Task: estimate the HSE06 result for Ag_C in 4H-silicon carbide (Wyckoff 2b site, 4-fold coordinated by Si, mean neighbour distance 1.88 Å).
Answer: shortest Ag–Si separation, defect charge +3 2.32 Å, off-center distance of the Ag dopant, charge state +3 0.06 Å, shortest Ag–Si separation, defect charge +2 2.28 Å, off-center distance of the Ag dopant, charge state +2 0.20 Å, shortest Ag–Si separation, defect charge +1 2.22 Å and off-center distance of the Ag dopant, charge state +1 0.35 Å